Simulation summary

Compound & Case & Functional & Remark & Result \\
\hline
(110) surface of germanium with one H atop every top-layer Ge atom & etch step Cl2(g) → Cl (on a further H) + Cl (on the site's own Ge and its neighbour Ge), with the surface's Ge-Ge (the named bond) and Ge-Ge and Ge-H parted, which frees HCl (the first reaction of Cl2 near the Ge-Ge back bond of (*Ge)(*GeH)GeCl2; once the site has reacted with 1 HCl), A = 1.36 nm² per surface cell & HSE06-D3(BJ)//r2SCAN+rVV10 & not checked against measurements & binding energy of the reactant on the surface before reaction (negative if bound) -0.29 eV; reaction energy with the separated reactants as the zero of energy -1.29 eV \\
Si(110), with one H on each top Si atom & etch step (*Si)(*SiH)2Si• + HCl(g) → (*Si)(*SiH)2SiCl + H(g) (the dangling bond taking Cl from HCl), 1.25 nm² cell & r2SCAN+rVV10 & not checked against measurements & initial-state adsorption energy E$_{ad}$ (negative for binding) -0.22 eV; reaction energy ΔE$_{r}$ (free reactants → free products) 0.34 eV \\
hydroxylated α-cristobalite SiO$_{2}$(101) with 4.9 single silanols per nm² & reaction O-Ni(C5H5)* + NH3 → O-Ni(NH2)* + CpH (co-reactant's ligand exchange; following O-H* + NiCp2 → O-Ni(C5H5)* + CpH; the grafted Ni is bonded to one O of the surface), lateral cell area of 1.63 nm² & HSE06-D3(BJ)//r2SCAN+rVV10 & not checked against measurements & pre-reaction adsorption energy, negative when bound -1.02 eV; net reaction energy including product desorption, from separated reactants to separated products 1.29 eV; reaction energy at the most stable site found, from separated reactants to separated products 1.10 eV; energy of the adsorbed products relative to the separated reactants, before desorption 0.66 eV; energy needed to release the adsorbed product into the gas phase 0.63 eV \\